DFT results

AgGdInY in F-43m by DFT (r2SCAN) => calculated Eg 0.0 eV